Q: What does HSE06 at r2SCAN's lattice give for Al on Si's site next to P on Si's site in 4H-SiC (P63mc) (4H polytype, charge 0, C1 symmetry)?
A: The mean P–C distance (defect P to 4 C neighbours) is 1.814 angstrom.